First-principles data

Task: estimate the r2SCAN meta-GGA result for tetragonal AuNi2CuN (space group No. 123).
Answer: density 11.61 g/cm³, mean distance to the nearest neighbour 2.059 Å, lattice constant a 3.774 Å, lattice constant c 3.934 Å and mean distance from the Cu site to its 2 nearest neighbours 1.967 Å